At the HSE12 level, Cu4P (I4/m, #87) shows a bulk modulus K of 125 GPa. At the DFT-HSE06 level, AgLaCu (P4/nmm, #129) shows a bulk modulus K of 53 GPa. According to DFT-PBEsol, MgSnF6 (Fm-3m) has a bulk modulus K of 79 GPa. According to DFT-PBEsol, CdSnPAs (Cc, #9) has a bulk modulus K of 59 GPa.